Computed values

At the LDA level, the (10-10) facet of Mn$_3$Ir [P6$_3$/mmc, No. 194] (8.8 Å thick) (remark: doubtful: it includes the strain energy of another functional's geometry) shows a surface energy of 3.3 J/m2.
According to PET-OMat-S (machine-learned potential), the (101) facet of Cu$_2$TlS$_2$ [I4/mmm, No. 139] (7.1 Å thick) has a surface energy of 0.3 J/m2.
At the PET-OMAD-S (machine-learned potential) level, the (010) facet of TaVO$_5$ [P2$_1$/m, No. 11] (9.3 Å thick) shows a surface energy of 0.7 J/m2.
According to PBE, the (010) facet of ScCu$_3$In$_2$O$_6$ [C2/m, No. 12] (14.8 Å thick) (remark: doubtful: it includes the strain energy of another functional's geometry) has a surface energy of 0.8 J/m2.
According to WC, the (11-20) facet of ordered Cs$_{0.25}$K$_{0.75}$Cl [R-3m, No. 166] (11.6 Å thick) (remark: doubtful: it includes the strain energy of another functional's geometry) has a surface energy of 0.3 J/m2.
At the LDA level, the (11-20) facet of hcp elemental rhodium (9.5 Å thick) (remark: doubtful: it includes the strain energy of another functional's geometry) shows a surface energy of 3.0 J/m2.
At the PBE level, the (010) facet of CuAl$_3$ [C2/m, No. 12] (4.2 Å thick) (remark: doubtful: it includes the strain energy of another functional's geometry) shows a surface energy of 1.1 J/m2.
According to PBE+D3(BJ), the (110) facet of cubic indium monophosphide [F-43m, No. 216] (12.6 Å thick) has a surface energy of 0.8 J/m2. In the lab, the (110) surface of InP (F-43m) shows a surface energy of 0.86 J/m² (single crystal, (110) face, indentation bend fracture).
According to PBE, the (111) facet of Cs$_2$SnCl$_6$ (cesium chlorostannate) [Fm-3m, No. 225] (17.3 Å thick) (remark: doubtful: it includes the strain energy of another functional's geometry) has a surface energy of 0.0 J/m2.
According to r2SCAN+SOC, the (001) facet of Hf$_2$ZrMoPb$_2$ [Immm, No. 71] (7.6 Å thick) (remark: doubtful: it includes the strain energy of another functional's geometry) has a surface energy of 0.6 J/m2.
According to PBEsol, the (100) facet of ordered VSe$_{0.5}$S$_{0.5}$ [Pmmn, No. 59] (4.8 Å thick) has a surface energy of 1.1 J/m2.
At the r2SCAN level, the (10-10) facet of wurtzite aluminum monophosphide [P6$_3$mc, No. 186] (6.7 Å thick) shows a surface energy of 0.9 J/m2.
According to LDA, the (010) facet of ordered Hf$_{0.5}$Zr$_{0.5}$O$_2$ [Pc, No. 7] (10.1 Å thick) (remark: doubtful: it includes the strain energy of another functional's geometry) has a surface energy of 2.2 J/m2.
At the PBEsol level, the (100) facet of Sc$_3$RuC$_4$ [Immm, No. 71] (4.9 Å thick) shows a surface energy of 2.4 J/m2.
At the PBE level, the (001) facet of SrSi$_2$ (strontium disilicide) [P4$_1$32, No. 213] (9.7 Å thick) (remark: doubtful: it includes the strain energy of another functional's geometry) shows a surface energy of 0.9 J/m2.
According to PBE, the (001) facet of Ta$_2$NbC$_3$ [Immm, No. 71] (14.2 Å thick) (remark: doubtful: it includes the strain energy of another functional's geometry) has a surface energy of 3.3 J/m2.
At the MACE-MPA-0 (machine-learned potential) level, the (001) surface of rock-salt ScN [Fm-3m] (11.3 Å film) shows a surface energy of 1.4 J/m2.
At the SevenNet-0+D3(BJ) (machine-learned potential) level, the (100) surface of rutile GeO2 [P42/mnm] (11.1 Å film) shows a surface energy of 1.2 J/m2.
At the PBE level, the (100) facet of AgCu$_2$Sn [Ama2, No. 40] (6.7 Å thick) shows a surface energy of 0.8 J/m2.
At the SCAN level, the (110) facet of ordered Sc$_{0.5}$Al$_{0.5}$N [P4/mmm, No. 123] (6.4 Å thick) (remark: doubtful: it includes the strain energy of another functional's geometry) shows a surface energy of 1.2 J/m2.
At the PET-MAD-S 1.6 (machine-learned potential) level, the (110) surface of PtInAl [F-43m] (4.4 Å film) shows a surface energy of 1.1 J/m2.
According to LDA, the (110) facet of chalcopyrite CGSe [I-42d, No. 122] (5.9 Å thick) (remark: doubtful: it includes the strain energy of another functional's geometry) has a surface energy of 0.6 J/m2.
At the PBEsol level, the (11-20) facet of Ce$_2$NiSi$_3$ [P-6m2, No. 187] (4.0 Å thick) shows a surface energy of 1.6 J/m2.
According to MACE-MPA-0 (machine-learned potential), the (010) surface of monoclinic ZrO2 [P21/c] (10.5 Å film) has a surface energy of 2.1 J/m2. In experiments on ZrO2 (monoclinic, P21/c), the mean surface energy is 2.9 J/m² (surface enthalpy, hydrated surface, averaged over facets, calorimetry on nanoparticles).
According to MACE-MPA-0 (machine-learned potential), the (11-20) surface of InAlAsSb [R3m] (3.9 Å film) has a surface energy of 0.2 J/m2.
According to r2SCAN, the (11-20) facet of MgCd$_2$Te$_3$ [P3m1, No. 156] (9.3 Å thick) (remark: doubtful: it includes the strain energy of another functional's geometry) has a surface energy of 0.3 J/m2.
At the vdW-DF level, the (110) facet of osbornite (titanium(III) nitride) (8.9 Å thick) (remark: doubtful: it includes the strain energy of another functional's geometry) shows a surface energy of 2.7 J/m2.
At the optB88-vdW level, the (010) facet of ordered AlP$_{0.25}$As$_{0.5}$Sb$_{0.25}$ [Cm, No. 8] (4.1 Å thick) shows a surface energy of 0.7 J/m2.
According to PBEsol, the (001) facet of rock-salt lutetium(III) nitride (11.7 Å thick) has a surface energy of 1.3 J/m2.
According to rigid-ion Morse (force field), the (11-20) facet of LiNbO3-type magnesium metasilicate (9.8 Å thick) has a surface energy of 1.7 J/m2.
At the PBE level, the (001) facet of high-pressure cubic palladium difluoride (5.3 Å thick) (remark: doubtful: it includes the strain energy of another functional's geometry) shows a surface energy of 0.1 J/m2.
According to LDA, the (001) facet of NaAsF$_6$ (sodium hexafluoroarsenate(V)) [Fm-3m, No. 225] (4.0 Å thick) (remark: doubtful: it includes the strain energy of another functional's geometry) has a surface energy of 0.1 J/m2.